First-principles data

crystal  system  functional  remark  initial-state part of the Zn 2p3/2 shift (relative to Zn bonded to 2 Cl in gaseous ZnCl2) [eV]
α-cristobalite SiO2(101) slab with single (Q3) silanols at a coverage of 4.9 nm⁻²  Zn atom (in C6H18SbSi2Zn; bonded to Sb, and to O of the surface) of the adsorbed product of the step O-ZnCl* + Sb(SiMe3)3 → O-Zn(Sb(SiMe3)2)* + SiMe3Cl (earlier: ZnCl2 binds at O-H and loses Cl as HCl), adsorbate coverage of 0.61 per nm²  r2SCAN ΔSCF on r2SCAN+rVV10 geometries  not checked against measurements; the product may have lower forms  -1.36